Calculations on an F atom (bonded to Cl, and to Al of the surface) of intact adsorbed ClF3 on amorphous Al₂O₃ with 7.2 OH groups/nm² (0.90 nm⁻² coverage) with HSE06 ΔSCF on r2SCAN+rVV10 geometries (remark: not checked against measurements; one small patch, and a learned potential made the glass; the surface is metastable, as it has a lower form; at best metastable, as a reacted form is lower) yield a core-level F 1s binding-energy shift (relative to F bonded to Cl in gaseous ClF3, 1.71 Å from its heavy neighbour) of -2.58 eV.